Relaxed structures from a DFT study of an adatom of Ni on free-standing monolayer SnSe (puckered)

They can include metastable forms and reference structures, such as a clean host or a free molecule. Learned potentials proposed many of the starting structures, and made any amorphous part.

A slab (NiSe50Sn50, charge -2), relaxed in HSE06:
101
Lattice="20.9809 0 0 0 22.5508 0 0 0 19" pbc="T T F"
Sn 8.409 13.555 7.543
Sn 4.294 9.04 7.643
Sn 0.01 13.612 7.64
Sn 4.251 13.594 7.597
Sn 12.533 13.583 7.597
Sn 16.743 13.59 7.641
Sn 8.404 8.915 7.697
Sn 12.541 8.999 7.716
Sn 0.041 9.097 7.687
Sn 16.739 9.079 7.692
Se 6.32 11.676 7.742
Se 10.469 16.177 7.742
Sn 12.568 18.044 7.715
Sn 8.408 18.145 7.726
Sn 0.069 4.573 7.766
Se 10.46 11.639 7.761
Se 2.114 11.746 7.766
Se 14.671 11.7 7.782
Se 18.89 11.726 7.793
Se 14.632 16.123 7.833
Se 6.312 16.257 7.799
Sn 4.223 18.142 7.766
Sn 20.971 18.118 7.848
Se 2.174 7.269 7.949
Se 18.877 7.267 7.948
Se 2.15 16.215 7.859
Se 18.852 16.25 7.918
Sn 16.712 18.125 7.851
Sn 8.449 0.073 7.987
Sn 8.359 4.477 7.994
Sn 16.83 4.571 7.995
Se 10.517 7.042 7.982
Se 6.281 7.066 7.981
Se 14.666 7.186 7.995
Se 6.324 20.756 8.029
Sn 4.184 0.082 8.075
Sn 12.723 0.082 8.105
Sn 4.023 4.391 8.108
Sn 12.728 4.428 8.052
Se 2.081 20.693 8.104
Se 10.564 20.772 8.101
Sn 20.91 22.471 8.09
Se 6.227 2.613 8.249
Se 10.534 2.655 8.213
Se 18.974 2.829 8.191
Se 18.858 20.435 8.166
Se 14.786 20.779 8.304
Se 14.869 2.576 8.395
Se 1.848 2.624 8.6
Sn 17.034 0.044 8.714
Se 8.373 13.926 10.187
Se 12.517 13.885 10.247
Se 8.399 9.44 10.31
Se 12.556 9.501 10.344
Se 0.036 9.576 10.32
Se 4.253 9.551 10.275
Se 16.761 9.553 10.332
Se 0.018 13.944 10.306
Se 4.259 13.914 10.256
Se 16.768 13.913 10.305
Se 0.051 5.357 10.362
Sn 2.164 11.425 10.437
Sn 6.364 11.397 10.421
Sn 10.457 11.366 10.439
Sn 10.465 15.87 10.431
Se 12.474 18.192 10.365
Se 8.412 18.347 10.381
Se 4.244 18.403 10.433
Sn 14.621 11.412 10.453
Sn 18.883 11.426 10.46
Sn 2.15 15.809 10.501
Sn 6.338 15.821 10.454
Sn 14.617 15.785 10.497
Se 16.62 18.235 10.534
Se 0.103 18.252 10.541
Se 8.381 4.963 10.618
Se 16.849 5.135 10.618
Sn 2.186 7.069 10.641
Sn 18.851 7.106 10.632
Sn 18.863 15.777 10.552
Se 4.284 0.162 10.722
Se 8.432 0.382 10.662
Se 4.155 5.034 10.675
Se 12.633 4.981 10.662
Sn 6.264 6.846 10.673
Sn 10.493 6.824 10.67
Sn 14.711 6.934 10.68
Sn 10.49 20.131 10.703
Sn 6.201 20.426 10.699
Se 12.615 0.454 10.778
Sn 18.868 19.987 10.837
Sn 2.089 20.242 10.755
Se 20.86 22.517 10.751
Sn 6.224 2.122 10.896
Sn 10.503 2.297 10.869
Sn 19.02 2.532 10.865
Sn 14.625 20.195 10.914
Ni 18.588 0.003 10.959
Sn 14.794 2.213 11.075
Sn 1.02 2.681 11.203
Se 16.382 22.454 11.457

A slab (NiSe50Sn50), relaxed in r2SCAN+rVV10:
101
Lattice="20.8404 0 0 0 22.4615 0 0 0 19" pbc="T T F"
Sn 4.161 0.031 7.907
Sn 8.334 0.024 7.89
Sn 12.508 0.033 7.905
Sn 16.674 0.027 7.929
Sn 20.833 0.028 7.929
Sn 4.145 4.507 7.893
Sn 8.333 4.521 7.874
Sn 12.521 4.509 7.893
Sn 16.695 4.498 7.932
Sn 20.813 4.494 7.938
Sn 4.163 9.027 7.86
Sn 8.334 9.011 7.862
Sn 12.505 9.029 7.859
Sn 16.703 9.038 7.899
Sn 20.809 9.038 7.898
Sn 0.003 13.527 7.898
Sn 4.167 13.521 7.881
Sn 8.334 13.509 7.889
Sn 12.503 13.521 7.88
Sn 16.667 13.525 7.896
Sn -0.001 18.01 7.915
Sn 4.172 18.004 7.896
Sn 8.335 18.01 7.89
Sn 12.497 18.001 7.894
Sn 16.67 18.009 7.914
Se 6.243 2.662 8.146
Se 10.425 2.662 8.144
Se 2.068 7.174 8.101
Se 6.246 7.153 8.122
Se 10.423 7.154 8.121
Se 14.602 7.174 8.093
Se 6.244 11.642 8.134
Se 10.424 11.643 8.131
Se 2.085 11.658 8.143
Se 14.585 11.656 8.142
Se 6.256 16.134 8.146
Se 10.413 16.131 8.145
Se 2.085 2.615 8.178
Se 14.585 2.62 8.173
Se 18.752 2.582 8.216
Se 18.756 7.173 8.25
Se 18.755 11.666 8.159
Se 2.083 16.141 8.161
Se 14.586 16.14 8.16
Se 18.755 16.142 8.167
Se 2.084 20.619 8.173
Se 6.259 20.62 8.152
Se 10.413 20.623 8.15
Se 14.584 20.618 8.171
Se 18.754 20.612 8.199
Ni 18.766 4.264 9.909
Se 8.334 4.908 10.536
Se 4.15 9.385 10.537
Se 8.335 9.401 10.531
Se 12.519 9.386 10.536
Se 4.177 13.893 10.548
Se 12.493 13.89 10.548
Se 0.032 0.382 10.599
Se 4.19 0.399 10.571
Se 8.335 0.42 10.557
Se 12.482 0.403 10.57
Se 16.635 0.38 10.599
Se 4.154 4.941 10.551
Se 12.515 4.941 10.552
Se 16.596 4.856 10.643
Se 0.01 9.432 10.563
Se 16.659 9.43 10.564
Se 0.004 13.893 10.568
Se 8.334 13.872 10.558
Se 16.665 13.894 10.566
Se 0.006 18.369 10.586
Se 4.181 18.373 10.564
Se 8.336 18.372 10.557
Se 12.488 18.373 10.561
Se 16.662 18.368 10.585
Se 0.084 4.851 10.652
Sn 2.093 2.282 10.846
Sn 6.252 2.28 10.813
Sn 10.417 2.281 10.811
Sn 14.577 2.285 10.84
Sn 6.258 6.776 10.79
Sn 10.411 6.776 10.789
Sn 2.126 6.889 10.763
Sn 14.544 6.89 10.755
Sn 2.083 11.289 10.811
Sn 6.253 11.261 10.794
Sn 10.416 11.263 10.792
Sn 14.587 11.288 10.81
Sn 18.755 11.286 10.824
Sn 2.095 15.755 10.826
Sn 6.257 15.756 10.811
Sn 10.412 15.754 10.81
Sn 14.574 15.754 10.825
Sn 18.755 15.756 10.831
Sn 2.1 20.232 10.84
Sn 6.258 20.249 10.818
Sn 10.412 20.249 10.816
Sn 14.568 20.231 10.837
Sn 18.757 6.726 10.944
Sn 18.754 20.216 10.858
Sn 18.753 2.072 11.141

A slab (NiSe50Sn50), relaxed in HSE06:
101
Lattice="20.9809 0 0 0 22.5508 0 0 0 19" pbc="T T F"
Sn 8.393 0.024 7.934
Sn 4.178 4.524 7.935
Sn 8.393 4.539 7.918
Sn 12.607 4.523 7.934
Sn 8.393 9.044 7.898
Sn 4.193 9.062 7.899
Sn 12.591 9.062 7.899
Sn 16.815 9.076 7.937
Sn 20.95 9.075 7.937
Sn 0.005 13.579 7.933
Sn 4.197 13.574 7.915
Sn 8.392 13.561 7.921
Sn 12.587 13.574 7.915
Sn 16.78 13.579 7.933
Sn 4.204 18.072 7.933
Sn 8.392 18.082 7.928
Sn 12.581 18.072 7.933
Sn 0.003 0.022 7.984
Sn 4.192 0.036 7.954
Sn 12.593 0.036 7.953
Sn 16.782 0.022 7.984
Sn 16.807 4.521 7.998
Sn 20.96 4.523 8.001
Sn 0.001 18.08 7.954
Sn 16.784 18.08 7.954
Se 6.288 2.67 8.125
Se 10.497 2.669 8.124
Se 2.084 7.201 8.076
Se 6.29 7.179 8.096
Se 10.494 7.179 8.096
Se 14.7 7.202 8.076
Se 2.102 11.704 8.113
Se 6.289 11.687 8.101
Se 10.496 11.688 8.1
Se 14.683 11.704 8.113
Se 18.883 11.71 8.127
Se 2.099 16.204 8.131
Se 6.301 16.197 8.115
Se 10.483 16.196 8.115
Se 14.685 16.204 8.131
Se 18.883 16.204 8.139
Se 2.102 20.698 8.149
Se 6.301 20.704 8.128
Se 10.484 20.704 8.128
Se 14.682 20.697 8.148
Se 2.102 2.626 8.162
Se 14.684 2.626 8.162
Se 18.883 2.601 8.248
Se 18.883 7.207 8.232
Se 18.883 20.692 8.181
Ni 18.884 4.313 9.932
Se 4.221 0.401 10.618
Se 8.393 0.419 10.6
Se 12.564 0.401 10.617
Se 8.393 4.928 10.579
Se 4.188 4.961 10.591
Se 12.598 4.96 10.591
Se 4.182 9.423 10.573
Se 8.392 9.438 10.565
Se 12.602 9.424 10.573
Se 0.017 9.474 10.6
Se 16.768 9.474 10.6
Se 0.007 13.946 10.602
Se 4.208 13.946 10.582
Se 8.392 13.925 10.589
Se 12.577 13.946 10.582
Se 16.778 13.947 10.601
Se 0.009 18.436 10.625
Se 4.213 18.44 10.601
Se 8.393 18.443 10.595
Se 12.571 18.44 10.601
Se 16.776 18.436 10.626
Se 0.046 0.366 10.655
Se 16.739 0.365 10.655
Se 0.076 4.884 10.702
Se 16.71 4.885 10.698
Sn 2.142 6.912 10.738
Sn 14.643 6.912 10.737
Sn 2.115 2.29 10.827
Sn 6.299 2.289 10.792
Sn 10.486 2.29 10.791
Sn 14.67 2.289 10.826
Sn 6.302 6.806 10.764
Sn 10.483 6.806 10.763
Sn 2.1 11.334 10.781
Sn 6.298 11.308 10.761
Sn 10.486 11.308 10.76
Sn 14.684 11.334 10.781
Sn 18.883 11.334 10.792
Sn 2.112 15.815 10.794
Sn 6.302 15.816 10.779
Sn 10.482 15.816 10.779
Sn 14.673 15.815 10.794
Sn 18.883 15.816 10.801
Sn 2.118 20.305 10.814
Sn 6.303 20.326 10.792
Sn 10.482 20.326 10.792
Sn 14.667 20.305 10.813
Sn 18.883 20.288 10.837
Sn 18.882 6.763 10.928
Sn 18.883 2.066 11.102

A slab (NiSe50Sn50, charge +2), relaxed in HSE06:
101
Lattice="20.9809 0 0 0 22.5508 0 0 0 19" pbc="T T F"
Sn 0.001 0.085 7.848
Sn 4.314 0.119 7.934
Sn 16.67 0.119 7.937
Se 2.165 20.756 7.864
Se 18.817 20.756 7.867
Sn 8.443 0.075 8.035
Sn 12.541 0.075 8.036
Sn 4.213 18.027 8.045
Sn 16.77 18.027 8.047
Sn 0.001 4.599 8.109
Sn 4.174 4.596 8.099
Sn 16.809 4.596 8.1
Sn 8.406 18.038 8.113
Sn 12.577 18.038 8.114
Sn 8.398 4.616 8.156
Sn 12.585 4.616 8.157
Sn 8.376 9.049 8.25
Sn 0.001 9.082 8.185
Sn 4.174 9.087 8.211
Sn 16.81 9.087 8.212
Sn 4.215 13.524 8.209
Sn 8.404 13.529 8.226
Sn 12.58 13.529 8.227
Sn 16.768 13.524 8.21
Sn 0.001 13.582 8.213
Sn 0.001 18.076 8.204
Se 6.349 20.763 8.235
Se 14.635 20.763 8.236
Se 2.093 2.686 8.279
Se 6.257 2.678 8.269
Se 14.726 2.677 8.27
Se 18.89 2.685 8.279
Se 10.491 2.759 8.309
Sn 12.608 9.049 8.25
Se 10.492 20.731 8.314
Se 10.492 7.067 8.408
Se 2.091 7.19 8.383
Se 6.286 7.197 8.403
Se 14.698 7.197 8.404
Se 18.892 7.19 8.384
Se 6.341 11.614 8.435
Se 14.642 11.613 8.436
Se 2.096 11.692 8.431
Se 18.886 11.692 8.432
Se 2.126 16.183 8.358
Se 6.281 16.199 8.406
Se 10.492 16.163 8.389
Se 14.702 16.199 8.407
Se 18.856 16.183 8.359
Se 10.492 11.678 8.482
Sn 2.398 20.579 10.465
Sn 18.585 20.578 10.467
Se 0.002 0.411 10.584
Se 4.05 0.236 10.671
Se 16.934 0.236 10.672
Se 8.399 0.489 10.721
Se 12.585 0.489 10.722
Se 4.161 18.654 10.727
Se 16.822 18.653 10.728
Se 0.001 4.877 10.792
Se 4.159 4.904 10.784
Se 16.825 4.903 10.785
Se 8.398 18.488 10.774
Se 12.584 18.488 10.775
Sn 2.148 2.302 10.932
Sn 18.836 2.302 10.933
Sn 6.42 2.424 10.915
Sn 14.564 2.424 10.915
Se 8.304 4.837 10.87
Se 12.679 4.837 10.87
Se 0.002 9.426 10.863
Se 4.183 9.422 10.894
Se 8.419 9.352 10.931
Se 12.564 9.352 10.932
Se 16.801 9.422 10.895
Se 4.221 13.91 10.87
Se 16.762 13.91 10.871
Se 0.001 14.035 10.879
Se 8.385 13.961 10.901
Se 12.598 13.961 10.901
Se 0.001 18.409 10.874
Sn 6.405 20.449 10.919
Sn 14.577 20.449 10.92
Sn 10.491 2.35 10.977
Sn 2.067 6.789 11.049
Sn 18.916 6.789 11.049
Sn 2.126 15.882 11.049
Sn 18.858 15.882 11.049
Sn 10.491 20.343 10.989
Ni 0.002 20.705 11.032
Sn 6.225 6.792 11.067
Sn 10.491 6.761 11.054
Sn 14.758 6.792 11.068
Sn 2.09 11.309 11.104
Sn 6.287 11.275 11.11
Sn 14.697 11.275 11.111
Sn 18.894 11.309 11.105
Sn 6.3 15.779 11.079
Sn 10.491 15.842 11.07
Sn 14.683 15.779 11.079
Sn 10.492 11.238 11.152

A slab (NiSe50Sn50, charge +2), relaxed in HSE06:
101
Lattice="20.9809 0 0 0 22.5508 0 0 0 19" pbc="T T F"
Sn 0.002 0.075 7.865
Sn 4.311 0.1 7.946
Sn 16.677 0.097 7.949
Se 2.162 20.742 7.876
Se 18.826 20.74 7.88
Sn 8.438 0.059 8.057
Sn 12.551 0.062 8.057
Sn -0.001 4.575 8.125
Sn 4.169 4.578 8.112
Sn 16.815 4.578 8.113
Sn 4.209 18.015 8.058
Sn 8.408 18.033 8.122
Sn 12.578 18.031 8.121
Sn 16.776 18.014 8.06
Sn 8.399 4.587 8.159
Sn 12.586 4.587 8.162
Sn 8.377 9.021 8.241
Sn 12.607 9.023 8.241
Sn 0.002 9.064 8.189
Sn 4.176 9.06 8.207
Sn 16.806 9.062 8.209
Sn 4.216 13.507 8.204
Sn 8.403 13.511 8.216
Sn 12.58 13.511 8.217
Sn 16.768 13.508 8.203
Sn 0.003 13.558 8.211
Sn 0.001 18.06 8.217
Se 6.344 20.741 8.248
Se 2.091 2.664 8.299
Se 6.253 2.657 8.279
Se 10.492 2.726 8.322
Se 14.734 2.659 8.286
Se 18.891 2.663 8.304
Se 10.496 20.721 8.321
Se 14.642 20.743 8.254
Se 10.493 7.038 8.409
Se 2.09 7.169 8.386
Se 6.286 7.167 8.402
Se 14.696 7.169 8.405
Se 18.894 7.171 8.387
Se 6.341 11.596 8.423
Se 14.645 11.599 8.425
Se 2.1 11.67 8.421
Se 18.885 11.671 8.423
Se 2.124 16.165 8.356
Se 6.283 16.19 8.394
Se 10.493 16.155 8.383
Se 14.704 16.188 8.402
Se 18.861 16.165 8.36
Se 10.491 11.659 8.465
Sn 2.398 20.554 10.477
Sn 18.59 20.557 10.481
Se 0.004 0.39 10.605
Se 4.053 0.22 10.685
Se 16.938 0.213 10.688
Se 8.395 0.465 10.743
Se 12.589 0.471 10.744
Se 4.159 18.626 10.747
Se 16.829 18.629 10.748
Se 0.001 4.868 10.805
Se 4.159 4.888 10.796
Se 16.825 4.895 10.796
Se 8.401 18.469 10.787
Se 12.584 18.467 10.786
Sn 6.418 2.402 10.924
Sn 14.556 2.418 10.933
Se 8.305 4.816 10.871
Se 12.677 4.815 10.875
Se 8.423 9.333 10.92
Se 12.562 9.34 10.919
Se 0.003 9.414 10.866
Se 4.188 9.403 10.888
Se 16.797 9.403 10.891
Se 4.226 13.892 10.865
Se 8.383 13.941 10.891
Se 12.598 13.939 10.893
Se 16.761 13.892 10.865
Se 0.003 14.003 10.878
Se 0.003 18.388 10.89
Sn 6.403 20.424 10.932
Sn 14.581 20.421 10.937
Sn 2.154 2.283 10.952
Sn 10.491 2.33 10.992
Sn 18.834 2.273 10.957
Sn 2.126 15.854 11.046
Sn 18.861 15.85 11.049
Sn 10.493 20.327 10.996
Sn 10.483 6.741 11.056
Sn 2.067 6.778 11.054
Sn 6.228 6.777 11.069
Sn 14.756 6.779 11.072
Sn 18.917 6.782 11.055
Sn 10.493 11.227 11.135
Sn 2.098 11.294 11.096
Sn 6.293 11.256 11.098
Sn 14.691 11.258 11.101
Sn 18.89 11.295 11.097
Sn 6.305 15.764 11.065
Sn 10.491 15.819 11.063
Sn 14.679 15.76 11.073
Ni 0.004 20.684 11.057

A slab (NiSe50Sn50, charge +1, net moment 1 μB), relaxed in HSE06:
101
Lattice="20.9809 0 0 0 22.5508 0 0 0 19" pbc="T T F"
Sn 8.394 9.027 7.923
Sn 0.062 9.1 7.877
Sn 4.233 9.057 7.931
Sn 12.553 9.057 7.936
Sn 16.724 9.1 7.882
Sn -0.001 13.582 7.912
Sn 4.22 13.572 7.939
Sn 8.393 13.599 7.932
Sn 12.566 13.575 7.945
Sn 16.783 13.582 7.914
Sn 20.978 18.071 7.949
Sn 8.393 22.514 7.949
Sn 4.211 -0.001 7.972
Sn 12.576 0.001 7.974
Sn 16.787 0.037 7.975
Sn 20.978 0.037 7.973
Sn 0.048 4.521 8.008
Sn 4.223 4.506 7.954
Sn 8.393 4.506 7.961
Sn 12.563 4.506 7.956
Sn 16.735 4.528 8.02
Se 18.883 7.238 7.994
Sn 4.174 18.072 7.959
Sn 8.393 18.062 7.992
Sn 12.611 18.071 7.964
Sn 16.785 18.073 7.952
Se 18.883 2.659 8.051
Se 2.087 11.67 8.103
Se 6.315 11.719 8.138
Se 10.472 11.72 8.138
Se 14.699 11.669 8.109
Se 18.883 11.699 8.104
Se 18.883 16.192 8.138
Se 2.139 2.616 8.173
Se 6.304 2.635 8.174
Se 10.483 2.634 8.176
Se 14.649 2.618 8.178
Se 2.123 7.209 8.167
Se 6.3 7.167 8.158
Se 10.488 7.167 8.162
Se 14.665 7.209 8.17
Se 2.088 16.187 8.156
Se 6.251 16.173 8.153
Se 10.538 16.171 8.158
Se 14.698 16.187 8.161
Se 6.318 20.626 8.155
Se 10.473 20.629 8.159
Se 2.08 20.709 8.178
Se 14.707 20.71 8.185
Se 18.883 20.712 8.181
Se 4.236 0.336 10.631
Se 12.552 0.34 10.634
Se 8.393 0.357 10.619
Se 4.211 4.928 10.621
Se 8.393 4.908 10.629
Se 12.577 4.928 10.622
Sn 18.888 7.446 10.623
Se 8.392 9.427 10.59
Se 16.863 9.396 10.593
Se 20.911 9.399 10.586
Se 4.229 9.494 10.602
Se 12.556 9.496 10.607
Se 4.146 13.878 10.628
Se 12.64 13.878 10.637
Se 16.799 13.936 10.589
Se 20.969 13.935 10.587
Se 8.392 13.981 10.615
Se 4.174 18.443 10.635
Se 12.612 18.443 10.641
Se 16.79 18.429 10.627
Se 20.978 18.429 10.623
Se 16.823 0.463 10.66
Se 20.949 0.459 10.659
Sn 18.888 2.242 10.688
Se 0.216 4.818 10.685
Se 16.573 4.822 10.699
Se 8.395 18.364 10.665
Sn 6.297 2.22 10.841
Sn 10.485 2.222 10.843
Sn 2.169 6.847 10.842
Sn 6.32 6.782 10.828
Sn 10.464 6.781 10.832
Sn 14.615 6.85 10.846
Sn 6.342 11.327 10.808
Sn 10.441 11.329 10.809
Sn 2.245 11.446 10.759
Sn 14.538 11.447 10.764
Sn 18.885 11.407 10.77
Sn 2.075 15.81 10.82
Sn 6.301 15.832 10.814
Sn 10.481 15.833 10.818
Sn 14.711 15.81 10.824
Sn 18.883 15.832 10.806
Sn 2.1 20.309 10.841
Sn 6.284 20.308 10.829
Sn 10.5 20.308 10.832
Sn 14.685 20.308 10.847
Sn 18.884 20.298 10.844
Sn 2.114 2.315 10.859
Sn 14.673 2.314 10.863
Ni 18.888 4.884 11.123

A slab (NiSe50Sn50, charge +1, net moment 1 μB), relaxed in HSE06:
101
Lattice="20.9809 0 0 0 22.5508 0 0 0 19" pbc="T T F"
Sn 4.279 0.093 7.85
Sn 16.699 0.094 7.849
Sn -0.001 0.038 7.907
Sn 8.431 0.077 7.852
Sn 12.547 0.078 7.852
Sn 4.17 4.573 7.94
Sn 8.386 4.616 7.934
Sn 12.591 4.616 7.934
Sn 16.809 4.573 7.94
Sn 4.227 18.048 7.902
Sn 8.406 18.031 7.89
Sn 12.573 18.031 7.89
Sn 16.752 18.05 7.902
Sn -0.001 4.557 7.98
Sn -0.001 9.076 8
Sn 4.161 9.079 7.995
Sn 8.371 9.057 7.98
Sn 12.608 9.057 7.98
Sn 16.818 9.079 7.995
Sn 8.388 13.514 7.953
Sn 12.591 13.514 7.953
Sn -0.001 13.626 8.036
Sn 4.184 13.563 7.998
Sn 16.795 13.563 7.998
Se 2.166 20.731 7.962
Se 18.813 20.732 7.96
Se 6.273 2.693 8.095
Se 14.705 2.693 8.094
Se 10.489 2.761 8.096
Se 10.49 7.145 8.15
Se 10.489 16.158 8.127
Sn 0 18.155 8.123
Se 10.489 20.737 8.09
Se 6.349 20.759 8.071
Se 14.629 20.76 8.071
Se 2.091 2.662 8.168
Se 18.888 2.662 8.168
Se 2.079 7.183 8.196
Se 6.26 7.199 8.169
Se 14.719 7.199 8.169
Se 18.899 7.183 8.196
Se 2.071 11.723 8.224
Se 6.293 11.651 8.174
Se 10.49 11.653 8.184
Se 14.687 11.652 8.174
Se 18.908 11.722 8.225
Se 2.123 16.239 8.206
Se 6.306 16.18 8.157
Se 14.673 16.18 8.157
Se 18.856 16.241 8.206
Se 8.417 0.479 10.53
Se 12.561 0.481 10.53
Se 4.191 0.353 10.56
Se 16.788 0.353 10.56
Se -0.001 0.475 10.599
Se 4.179 4.917 10.615
Se 8.353 4.913 10.622
Se 12.626 4.912 10.623
Se 16.8 4.917 10.614
Se 8.401 13.923 10.623
Se 12.579 13.923 10.624
Se 8.43 18.462 10.553
Se 12.549 18.462 10.552
Se 4.302 18.553 10.582
Se 16.676 18.556 10.583
Sn 2.478 20.505 10.59
Sn 18.498 20.511 10.588
Sn 6.372 2.352 10.745
Sn 14.604 2.355 10.744
Se -0.001 4.891 10.653
Se -0.001 9.44 10.672
Se 4.175 9.444 10.668
Se 8.391 9.393 10.653
Se 12.588 9.394 10.652
Se 16.803 9.444 10.668
Se 4.22 13.932 10.658
Se 16.759 13.933 10.658
Se -0.001 14.062 10.704
Sn 6.446 20.408 10.745
Sn 14.532 20.409 10.745
Sn 2.174 2.322 10.828
Sn 18.805 2.322 10.828
Sn 10.488 2.371 10.76
Sn 6.267 6.813 10.834
Sn 10.489 6.807 10.811
Sn 14.712 6.812 10.833
Sn 6.279 11.308 10.847
Sn 14.699 11.309 10.847
Sn 6.317 15.768 10.828
Sn 10.489 15.803 10.803
Sn 14.662 15.768 10.828
Se 0.002 18.382 10.789
Sn 10.489 20.34 10.76
Sn 2.082 6.793 10.859
Sn 18.897 6.794 10.859
Sn 2.089 11.324 10.888
Sn 10.49 11.259 10.854
Sn 18.889 11.323 10.888
Sn 2.112 15.91 10.885
Sn 18.868 15.911 10.885
Ni 20.978 20.733 11.151

A slab (NiSe50Sn50, charge +2), relaxed in HSE06:
101
Lattice="20.9809 0 0 0 22.5508 0 0 0 19" pbc="T T F"
Se 18.885 7.258 7.876
Se 18.884 2.712 8.004
Sn 0.12 4.536 8.038
Sn 16.666 4.537 8.04
Sn 0.103 9.13 7.996
Sn 16.683 9.13 7.996
Sn 4.269 4.519 8.109
Sn 12.517 4.519 8.111
Sn 4.269 9.103 8.127
Sn 8.393 9.052 8.122
Sn 12.517 9.103 8.129
Sn 4.214 0.002 8.21
Sn 12.572 0.001 8.21
Sn 16.797 0.059 8.164
Sn 20.969 0.06 8.164
Sn 8.393 4.503 8.157
Sn 4.22 13.607 8.215
Sn 12.568 13.606 8.214
Sn 16.796 13.58 8.163
Sn 20.971 13.581 8.164
Sn 8.394 13.66 8.194
Sn 4.135 18.085 8.24
Sn 12.651 18.085 8.241
Sn 16.797 18.071 8.208
Sn 20.969 18.072 8.209
Sn 8.393 22.499 8.184
Se 2.176 2.623 8.333
Se 14.611 2.624 8.335
Se 2.157 7.237 8.315
Se 14.63 7.236 8.315
Se 18.884 11.669 8.344
Sn 8.394 18.102 8.289
Se 6.314 2.63 8.392
Se 10.472 2.629 8.392
Se 6.305 7.193 8.361
Se 10.481 7.192 8.362
Se 2.068 11.667 8.353
Se 14.718 11.666 8.354
Se 6.33 11.772 8.398
Se 10.457 11.771 8.398
Se 6.206 16.189 8.434
Se 10.58 16.19 8.435
Se 18.884 16.196 8.415
Se 6.328 20.597 8.428
Se 10.457 20.596 8.429
Se 18.884 20.742 8.432
Se 2.072 16.182 8.454
Se 14.715 16.182 8.455
Se 2.053 20.755 8.459
Se 14.733 20.754 8.46
Sn 18.883 7.321 10.466
Sn 18.882 2.411 10.615
Se 0.178 4.838 10.748
Se 16.965 9.173 10.74
Se 20.802 9.17 10.741
Se 16.894 0.653 10.849
Se 20.871 0.656 10.848
Se 16.61 4.84 10.75
Se 8.393 4.922 10.828
Se 4.198 4.953 10.775
Se 12.588 4.952 10.777
Se 8.393 9.419 10.801
Se 4.245 9.516 10.813
Se 12.542 9.515 10.814
Se 16.824 13.915 10.846
Se 20.944 13.915 10.847
Se 4.237 0.358 10.867
Se 8.392 0.377 10.852
Se 12.548 0.357 10.867
Se 4.099 13.829 10.925
Se 12.686 13.831 10.924
Se 8.394 14.043 10.891
Se 16.801 18.447 10.885
Se 20.967 18.447 10.885
Se 4.137 18.492 10.924
Se 12.649 18.492 10.924
Sn 2.128 2.393 11.034
Sn 14.657 2.389 11.036
Sn 6.326 6.795 11.035
Sn 10.46 6.795 11.035
Sn 2.181 6.904 10.994
Sn 14.605 6.904 10.995
Sn 18.883 11.287 10.991
Sn 2.323 11.531 11.009
Sn 14.463 11.53 11.01
Se 8.39 18.323 10.978
Sn 6.306 2.244 11.071
Sn 10.48 2.244 11.071
Ni 18.885 4.913 11.052
Sn 6.365 11.329 11.063
Sn 10.422 11.328 11.064
Sn 2.031 15.787 11.118
Sn 14.756 15.787 11.119
Sn 18.883 15.828 11.088
Sn 6.34 15.91 11.091
Sn 10.453 15.906 11.092
Sn 2.076 20.339 11.124
Sn 6.254 20.344 11.106
Sn 10.533 20.346 11.107
Sn 14.711 20.338 11.124
Sn 18.883 20.312 11.103

A slab (NiSe50Sn50), relaxed in HSE06:
101
Lattice="20.9809 0 0 0 22.5508 0 0 0 19" pbc="T T F"
Sn 4.29 0.081 7.842
Sn 8.416 0.056 7.84
Sn 12.566 0.056 7.84
Sn 16.694 0.081 7.842
Sn 8.399 4.591 7.842
Sn 12.585 4.59 7.842
Sn 0.001 9.034 7.846
Sn 4.168 9.035 7.827
Sn 16.816 9.035 7.828
Sn 8.38 9.071 7.808
Sn 12.605 9.071 7.808
Sn 8.38 13.529 7.786
Sn 12.604 13.53 7.786
Sn 0.001 13.595 7.838
Sn 4.171 13.578 7.822
Sn 16.813 13.579 7.823
Sn 8.409 18.022 7.793
Sn 12.573 18.022 7.793
Sn 4.223 18.069 7.831
Sn 16.76 18.071 7.832
Sn 0.001 4.455 7.927
Sn 4.146 4.512 7.883
Sn 16.838 4.512 7.882
Sn 0.003 18.214 7.912
Se 10.491 2.711 8.042
Se 6.274 7.177 8.007
Se 10.493 7.209 8.012
Se 14.709 7.176 8.007
Se 10.492 11.63 7.966
Se 2.082 11.706 8.024
Se 6.249 11.696 7.999
Se 14.736 11.697 7.999
Se 18.901 11.706 8.024
Se 6.346 16.138 7.977
Se 14.637 16.139 7.977
Se 10.491 16.154 7.994
Se 2.301 20.671 7.971
Se 10.491 20.729 8.025
Se 18.683 20.671 7.972
Se 6.307 2.71 8.054
Se 14.677 2.708 8.053
Se 2.081 7.158 8.062
Se 18.902 7.158 8.062
Se 2.067 16.287 8.054
Se 18.918 16.29 8.055
Se 6.348 20.724 8.055
Se 14.635 20.725 8.055
Se 2.082 2.59 8.176
Se 18.902 2.59 8.176
Sn 0.002 22.339 8.398
Se 4.246 0.439 10.539
Se 8.417 0.446 10.51
Se 12.565 0.447 10.51
Se 16.739 0.436 10.54
Se 4.209 4.964 10.536
Se 8.396 4.972 10.508
Se 12.588 4.97 10.509
Se 16.774 4.964 10.535
Se 0.001 9.449 10.508
Se 4.18 9.445 10.489
Se 8.368 9.445 10.471
Se 12.617 9.446 10.47
Se 16.803 9.445 10.489
Se 8.409 13.871 10.451
Se 12.574 13.871 10.452
Se 0.001 13.98 10.5
Se 4.174 13.976 10.49
Se 16.81 13.978 10.49
Se 4.356 18.336 10.51
Se 16.626 18.338 10.511
Se 8.442 18.409 10.468
Se 12.539 18.409 10.467
Se 0.001 4.916 10.582
Sn 10.492 11.332 10.637
Sn 6.304 15.812 10.646
Sn 14.679 15.813 10.646
Se 0.007 18.695 10.558
Sn 2.463 20.453 10.646
Sn 18.513 20.459 10.646
Sn 6.365 2.337 10.712
Sn 10.491 2.335 10.706
Sn 14.617 2.337 10.711
Sn 2.093 6.812 10.732
Sn 10.492 6.849 10.682
Sn 18.89 6.812 10.732
Sn 6.301 6.858 10.676
Sn 14.683 6.858 10.676
Sn 2.089 11.327 10.688
Sn 6.283 11.315 10.667
Sn 14.701 11.316 10.668
Sn 18.894 11.327 10.688
Sn 10.491 15.727 10.661
Sn 2.112 15.858 10.707
Sn 18.873 15.859 10.708
Sn 6.398 20.273 10.708
Sn 10.49 20.31 10.681
Sn 14.582 20.274 10.709
Ni 20.977 21.052 10.715
Sn 2.233 2.38 10.856
Sn 18.752 2.38 10.856
Se 0.001 0.675 11.214
